an O vacancy with 2 N in place of 2 O beside it near the interface of amorphous SiO2 on amorphous InGaZnO4 (model 2), 6.6 Å into the amorphous InGaZnO4 from interface 1 by r2SCAN (remark: one site in one model; one charge is only metastable; the glass itself may hold the carrier; the defect moves or rebonds away from this site; an unsure charge correction; the same calculation in HSE06 missed its lab check) → trap energy E_T − E_V for the +2/0 transition, with respect to the a-InGaZnO4 valence band 1.83 eV
an O vacancy with added S near the interface of amorphous Al2O3 on amorphous InGaZnO4, 2.4 Å into the amorphous InGaZnO4 from interface 1 by HISS (remark: one site in one model; a metastable level in HSE06; the same calculation in HSE06 missed its lab check) → trap energy E_T − E_V for the +1/0 transition, with respect to the a-InGaZnO4 valence band 1.24 eV